{"compound": "Ti-site W in amorphous Ti₃₅Al₁₅N₅₀", "system": "arithmetic mean over sites", "method": "DFT (r2SCAN)", "remark": "not checked against measurements; a learned potential made the glass; some hops differ from the host atom's; sites were chosen for an easy hop of the host's atom", "binding energy of the solute–V_Ti pair at neighbouring sites (positive = bound) [eV]": 0.03, "activation energy of the vacancy hop relative to that of Ti itself (difference in barriers minus vacancy binding) [eV]": 0.10}
{"compound": "Si at the Σ5 symmetric tilt grain boundary on the (210) plane with [001] tilt axis in fcc Rh", "system": "1 solute atom per 0.81 nm²", "method": "DFT (r2SCAN)", "remark": "only its sign was checked against measurements; the host has moments that may be an artifact", "Rice-Wang change in work of separation per solute atom, solute at its most stable site on either fracture surface (negative if embrittling) [eV]": -0.23, "change in work of separation per unit area (solute at its most stable site on either fracture surface) [J m-2]": -0.05}
{"compound": "one Sn atom on a free-standing 1H-MoS₂ sheet with an isolated Mo vacancy", "method": "RPBE on r2SCAN+rVV10 geometries", "remark": "the same calculation in r2SCAN+rVV10 missed its lab check", "maximum binding energy over all sites, relative to the free atom (positive = bound) [eV]": 4.23, "saddle-point energy for passing through, measured from the free-atom limit [eV]": -2.61, "energy of the most strongly bound site measured from the adatom state on the pristine sheet [eV]": -3.59, "energy at the through-sheet saddle point with respect to an adatom on the defect-free sheet [eV]": -1.98}
{"compound": "Ag", "space_group": "#225", "system": "unsupported 0.44-nm-thick nanosheet with (110) faces, made, 3-layer slab", "method": "PBEsol + non-self-consistent spin-orbit coupling on rescaled r2SCAN geometries", "density of states at the Fermi level [states/(eV atom)]": 0.299}
{"compound": "clean Al(111)", "system": "Cl atom (bonded to Al of the surface) of the adsorbed product of the step MoO2Cl2 → MoO2Cl* + Cl*, coverage = 0.91/nm2", "method": "RPBE ΔSCF on r2SCAN+rVV10 geometries", "remark": "its lab check passed, but had no case like this; not fully relaxed in its magnetic state; the product may have lower forms", "Fermi-referenced Cl 2p3/2 XPS binding energy calibrated to a single measured peak [eV]": 198.21}
{"compound": "amorphous Si₃N₄ surface with 4.3 NH₂ nm⁻² and 4.3 NH nm⁻²", "system": "tetrakis(ethylmethylamido)hafnium adsorbed on a full inhibitor layer of acetylacetone (enol) (bound by Hacac + NH2* → C5H7O2* + NH3; 3.4 per nm²), less one molecule per cell,, slab cell with a surface area of 1.16 nm²", "method": "r2SCAN+rVV10", "remark": "crowded by its periodic images; one patch of a glass that a learned potential made; the slab has a lower form", "smallest separation between an Hf atom of the molecule and an O atom of an inhibitor [angstrom]": 2.30, "precursor Hf height relative to the top of the undisturbed layer (highest heavy atom) [angstrom]": 2.4, "sum of the Bader net atomic charges over the adsorbed molecule [e]": 0.01}
{"compound": "SrNbO3", "space_group": "Pnma", "system": "r2SCAN structure, axes a < c < b", "method": "DFT (r2SCAN)", "mean Fermi velocity vF [×10⁵ m/s]": 6.57}
{"compound": "clean Ru(0001)", "system": "reaction Hf(MeCp)2Me(OMe) → C14H19HfO* + H* (by C-H scission; Hf(MeCp)2Me(OMe) = methoxo(methyl)bis(methylcyclopentadienyl)hafnium) at a full inhibitor layer of pyridine (bound by pyridine → pyridine*; 2.5 per nm²), less one molecule per cell,, 1.57 nm² surface unit cell, gas-phase pressure of 10 Pa", "method": "transition-state theory on optB88-vdW//r2SCAN+rVV10", "remark": "not checked against measurements; an unconfirmed saddle; with estimated vibrations", "Arrhenius activation energy of the reaction from the adsorbed state at 250 °C [eV]": 0.26, "log10 k_fwd (k_fwd in s⁻¹, adsorbed reactant) at 250 °C": 10.6, "log10 of the back-reaction rate constant in s⁻¹ at 250 °C": 5.4, "log10 of the reaction probability per impingement at T = 250 °C": 0.0}